Ta₄Nb₃C₇ (space group R3̄m, No. 166), (0001) biaxial strain, ε = +2% by DFT (PBE) → lattice constant a 3.231 angstrom, lattice constant c 53.55 angstrom, mass per unit volume 11.18 g/cm3, mean nearest-neighbor separation 2.252 angstrom, shortest Nb–X distance (X in the first shell) 2.259 angstrom, d_max from Nb to its first coordination shell 2.272 angstrom
Cd₄ZnS₂Te₃ (space group R3m, No. 160) by DFT (PBE) → lattice constant a 4.421 angstrom, lattice constant c 54.29 angstrom, mass per unit volume 5.214 g/cm3, mean nearest-neighbor separation 2.655 angstrom
HfZrS₄ (space group P3̄m1, No. 164) by PBE+D3(BJ) → lattice constant a 3.615 angstrom, lattice constant c 22.95 angstrom, mass per unit volume 5.088 g/cm3, mean nearest-neighbor separation 2.546 angstrom
Ti₄GeSi₇ (space group C2, No. 5) by DFT (PBEsol) → lattice constant a 4.787 angstrom, cell length b 8.224 angstrom, lattice constant c 8.531 angstrom, mass per unit volume 4.555 g/cm3, mean nearest-neighbor separation 2.524 angstrom, conventional-cell β 90.01 °
In3PAs2 (space group P3m1) by DFT (PBE) → lattice constant a 4.311 angstrom, lattice constant c 10.57 angstrom, mass per unit volume 5.128 g/cm3, mean nearest-neighbor separation 2.623 angstrom, shortest P–X distance (X in the first shell) 2.581 angstrom, d_max from P to its first coordination shell 2.617 angstrom
HfGeO₄ (hafnium germanate) (space group P4̄m2, No. 115) by DFT (PBE) → lattice constant a 3.451 angstrom, lattice constant c 5.478 angstrom, mass per unit volume 8.021 g/cm3, mean nearest-neighbor separation 1.951 angstrom
Zr3SiO8 (space group P2/m), at 10 GPa by DFT (r2SCAN) → lattice constant a 4.597 angstrom, cell length b 3.122 angstrom, lattice constant c 9.311 angstrom, mass per unit volume 5.343 g/cm3, mean nearest-neighbor separation 1.938 angstrom, mean distance between the zirconium site and the 6 closest atoms 2.067 angstrom
InGa₄Sb₅ (space group R3m, No. 160), -1% uniaxial strain parallel to [0001] by DFT (PBEsol) → lattice constant a 4.395 angstrom, lattice constant c 53.13 angstrom, mass per unit volume 5.620 g/cm3, mean nearest-neighbor separation 2.651 angstrom, shortest Ga–X distance (X in the first shell) 2.630 angstrom, d_max from Ga to its first coordination shell 2.669 angstrom